First-principles data

Crystal  Space group  System  Method  Remark  Result
monoclinic HfO2  P21/c  Ca on Hf's site next to a vacancy of O, on the O site with 3 Hf neighbours at a mean 2.08 Å, net spin 1 μB at charge +1 and 0 μB at charge 0  r2SCAN + one-dimensional multiphonon theory with HSE06 coupling  one charge is never the lowest (negative U); one charge would lose its carrier to a band; the host also self-traps holes; from an extrapolated curve; such values missed their lab check badly, and real capture can be far faster  direct multiphonon capture cross-section at 300 K (hole capture at charge 0) 1.1e-17 cm²
alpha-Al2O3  -  substitutional vanadium on the aluminum site, net spin 2 μB at charge 0 and 3 μB at charge -1  HSE06 + one-dimensional multiphonon theory  such values missed their lab check badly, and real capture can be far faster  direct multiphonon capture cross-section at 300 K (electron capture at charge 0) 1.1e-20 cm²; direct multiphonon capture cross-section at 150 K (electron capture at charge 0) 1.1e-20 cm²; direct multiphonon capture cross-section at 450 K (electron capture at charge 0) 1.9e-20 cm²; direct multiphonon capture coefficient at 300 K (electron capture at charge 0) 2e-13 cm³/s; activation energy of the capture cross-section near 300 K (electron capture at charge 0) 0.02 eV
anatase O2Ti  I41/amd  Zn_Ti, net spin 2 μB at charge +2 and 1 μB at charge +1  HSE06 + one-dimensional multiphonon theory  the same atoms are lower as another defect; the carrier changes its orbital on the way; the host also self-traps holes; from an extrapolated curve; such values missed their lab check badly, and real capture can be far faster  direct multiphonon capture cross-section at 300 K (hole capture at charge +1) 1.7e-16 cm²; direct multiphonon capture cross-section at 150 K (hole capture at charge +1) 6.1e-17 cm²; direct multiphonon capture cross-section at 450 K (hole capture at charge +1) 3.1e-16 cm²; direct multiphonon capture coefficient at 300 K (hole capture at charge +1) 1.6e-09 cm³/s; activation energy of the capture cross-section near 300 K (hole capture at charge +1) 0.04 eV
HfZrO4  Pc  C on O's site, on the O site with 2 Hf + 2 Zr neighbours at a mean 2.19 Å, net spin 0 μB at charge +4 and 1 μB at charge +3, in a metastable form at charge +4  HISS + one-dimensional multiphonon theory with HSE06 coupling  it has rearranged away from the named sites; the host also self-traps holes; the repulsion is overstated; depends on where the coupling is taken; such values missed their lab check badly, and real capture can be far faster  direct multiphonon capture cross-section at 300 K (hole capture at charge +3) 4.1e-22 cm²